With r2SCAN+rVV10, we obtain for I4/mmm Y2BiO2(001) on I4mm Pb2ZrTiO6(100) [perovskite (110)] a shortest distance across the interface of 2.09 Å and an interfacial dipole energy of 0.790 eV. With r2SCAN+rVV10, we obtain for a film of copper dialuminide (101) on Sr2Sn(001) a shortest distance across the interface of 2.69 Å and an interfacial dipole energy of 2.14 eV. Calculations on Fm-3m Au(100) on P212121 KAs(001) with r2SCAN+rVV10 yield a shortest distance across the interface of 2.60 Å and an interfacial dipole energy of 4.03 eV. Calculations on a film of titanium disilicide (021) (Cmcm) on gallium phosphide (110) with r2SCAN+rVV10 yield a shortest distance across the interface of 2.22 Å and an interfacial dipole energy of 0.333 eV. Calculations on a film of calcium monophosphide (10-10) on silicon(100) with r2SCAN+rVV10 yield a shortest distance across the interface of 2.27 Å. Calculations on a film of calcium(110) on CaIn2P2(10-10), lattice match 2 with r2SCAN+rVV10 yield a shortest distance across the interface of 2.83 Å and an interfacial dipole energy of -0.0823 eV. With r2SCAN+rVV10, we obtain for a film of tantalum(110) on BeO2H2(001), lattice match 3 a shortest distance across the interface of 1.98 Å and an interfacial dipole energy of 2.05 eV. Calculations on a film of trinickel phosphide (110) on copper zinc germanium sulfide (110) with r2SCAN+rVV10 yield a shortest distance across the interface of 2.16 Å and an interfacial dipole energy of 0.0117 eV. With r2SCAN+rVV10, we obtain for a film of copper germanium telluride (010) on Ba3In2O6(001) a shortest distance across the interface of 1.94 Å and an interfacial dipole energy of 1.21 eV. With r2SCAN+rVV10, we obtain for P63/mmc AuSn(10-11) on Pn-3m SiC2N4(100) a shortest distance across the interface of 2.10 Å. Calculations on a film of strontium(0001) on silica(110) (I-42d) with r2SCAN+rVV10 yield a shortest distance across the interface of 2.32 Å. Calculations on a film of nickel(100) on copper cadmium germanium selenide (001) with r2SCAN+rVV10 yield a shortest distance across the interface of 2.31 Å and an interfacial dipole energy of 0.104 eV. Calculations on a film of diplatinum silicide (100) on 6H silicon carbide (10-10) with r2SCAN+rVV10 yield a shortest distance across the interface of 1.91 Å. Calculations on Fd-3m LiGa(110) on P42/nmc HfO2(100) with r2SCAN+rVV10 yield a shortest distance across the interface of 1.81 Å and an interfacial dipole energy of 1.16 eV. Calculations on a film of silver(100) on Ba2ZnN2(001) with r2SCAN+rVV10 yield a shortest distance across the interface of 3.66 Å and an interfacial dipole energy of 2.62 eV. With r2SCAN+rVV10, we obtain for a film of LSO(20-1) on SrSi6N8(110), lattice match 2 a shortest distance across the interface of 1.68 Å. Calculations on a film of ScPt3(110) on sodium oxide (110), lattice match 4 with r2SCAN+rVV10 yield a shortest distance across the interface of 1.97 Å and an interfacial dipole energy of 1.37 eV. Calculations on a film of zirconium nitride (100) on barium carbonate (001) with r2SCAN+rVV10 yield a shortest distance across the interface of 2.37 Å and an interfacial dipole energy of 2.45 eV. With r2SCAN+rVV10, we obtain for Fm-3m Cu(110) on F-43m YNiSb(110) a shortest distance across the interface of 2.49 Å and an interfacial dipole energy of 0.809 eV. With r2SCAN+rVV10, we obtain for a film of iridium oxide (100) on CdZnTe2(100) [zincblende (110)], lattice match 2 a shortest distance across the interface of 1.94 Å and an interfacial dipole energy of 1.04 eV. With r2SCAN+rVV10, we obtain for Fm-3m Cu(100) on Pbca HfO2(010) a shortest distance across the interface of 1.92 Å and an interfacial dipole energy of 0.110 eV. Calculations on a film of copper(110) on rhodium(III) sulfide (010) with r2SCAN+rVV10 yield a shortest distance across the interface of 2.19 Å and an interfacial dipole energy of -1.01 eV. Calculations on a film of Bi3Se4(0001) on platinum dioxide (110) with r2SCAN+rVV10 yield a shortest distance across the interface of 2.13 Å and an interfacial dipole energy of -2.17 eV. Calculations on P4/mmm MnAl(201) on Fm-3m Na2Se(110) with r2SCAN+rVV10 yield a shortest distance across the interface of 2.62 Å and an interfacial dipole energy of 1.81 eV. With r2SCAN+rVV10, we obtain for P63/mmc NiSb(10-10) on Pa-3 SrN2O6(100) a shortest distance across the interface of 3.12 Å and an interfacial dipole energy of -0.250 eV. Calculations on Fm-3m HfN(100) on I-42m Cu2ZnGeS4(001) with r2SCAN+rVV10 yield a shortest distance across the interface of 1.99 Å and an interfacial dipole energy of -2.59 eV. Calculations on a film of dicobalt silicide (001) on rhombohedral indium monoselenide (0001) with r2SCAN+rVV10 yield a shortest distance across the interface of 2.26 Å and an interfacial dipole energy of -0.484 eV. With r2SCAN+rVV10, we obtain for a film of copper(II) sulfide (0001) on copper(110), lattice match 3 a shortest distance across the interface of 2.18 Å. With r2SCAN+rVV10, we obtain for a film of titanium disilicide (010) (Cmcm) on BaMg2Bi2(0001) a shortest distance across the interface of 2.70 Å and an interfacial dipole energy of 0.616 eV. With r2SCAN+rVV10, we obtain for a film of platinum(100) on SrCaSn(100), lattice match 3 a shortest distance across the interface of 2.63 Å and an interfacial dipole energy of 4.03 eV. Calculations on a film of aluminum(110) on Ba2BiSbO6(11-20) with r2SCAN+rVV10 yield a shortest distance across the interface of 1.73 Å and an interfacial dipole energy of 0.615 eV. Calculations on a film of nickel disilicide (111) on cubic carbon(100), lattice match 4 with r2SCAN+rVV10 yield a shortest distance across the interface of 1.85 Å.